Computed values

low-density a-InGaZnO₄ (ρ = 4.75 g/cm³), Ga atom (bonded to 4 O; 3.28 Å from the defect) at an O vacancy (charge +2; the missing O was bonded to 2 In and 1 Ga; nearest metals In at 2.1 Å, In at 2.3 Å, Ga at 2.7 Å, Ga at 3.3 Å and Ga at 3.9 Å) | LAK on r2SCAN geometries (remark: such values missed their lab check; a learned potential made the glass) | ⁷¹Ga quadrupole coupling C_Q (eQV_zz/h): 10.5 MHz